DFT results

trigonal W2TeSe3 (P3m1)
functional: r²SCAN+rVV10 and r²SCAN
frequency of the most intense Raman mode: 207 cm⁻¹
area % of the strongest Raman peak: 58
absolute Raman scattering efficiency of the strongest line: 3700 ×10⁻⁹ per cm per sr
spectrally integrated Raman efficiency (all bands): 6300 ×10⁻⁹ per cm per sr
average electronic contribution to the dielectric constant: 12.59

trigonal CaCO3 (P321), holes
functional: r²SCAN + SOC
S at carrier concentration 1e+18 cm⁻³ and T = 900 K: 862 μV/K
S at carrier concentration 1e+19 cm⁻³ and T = 900 K: 664 μV/K
S at carrier concentration 1e+20 cm⁻³ and T = 900 K: 465 μV/K
S at carrier concentration 1e+21 cm⁻³ and T = 900 K: 266 μV/K